formula & symmetry & theory & result \\
\hline
Pb2HgBr6 & P-1 & an optimally tuned hybrid (PBE-based, with a spin-orbit correction) & computed lowest direct band gap minus fundamental band gap from the optimally tuned hybrid 0.11 eV \\
HgZn2S3 & Cmc21 & an optimally tuned hybrid (PBE-based, with a spin-orbit correction) & computed lowest direct band gap minus fundamental band gap from the optimally tuned hybrid 0.00 eV \\
BiCl3 & R-3c & an optimally tuned hybrid (PBE-based, with a spin-orbit correction) & computed lowest direct band gap minus fundamental band gap from the optimally tuned hybrid 0.00 eV \\
ScGaO3 & C2/m & an optimally tuned hybrid (PBE-based, with a spin-orbit correction) & computed lowest direct band gap minus fundamental band gap from the optimally tuned hybrid 0.00 eV \\
Rb2Cd2Si2O7 & P-31m & an optimally tuned hybrid (PBE-based, with a spin-orbit correction) & computed lowest direct band gap minus fundamental band gap from the optimally tuned hybrid 0.46 eV \\
Ca(SCN)2 & Pm & an optimally tuned hybrid (PBE-based) & computed lowest direct band gap minus fundamental band gap from the optimally tuned hybrid 0.34 eV; optimally tuned short-range exact-exchange fraction 43.1 %; spread of the Wannier function used for tuning 3.14 Å² \\
mullite-type Bi2Al4O9 & - & an optimally tuned hybrid (PBE-based, with a spin-orbit correction) & computed lowest direct band gap minus fundamental band gap from the optimally tuned hybrid 0.00 eV \\
Sb2As2S5I2 & C2 & an optimally tuned hybrid (PBE-based, with a spin-orbit correction) & computed lowest direct band gap minus fundamental band gap from the optimally tuned hybrid 0.06 eV \\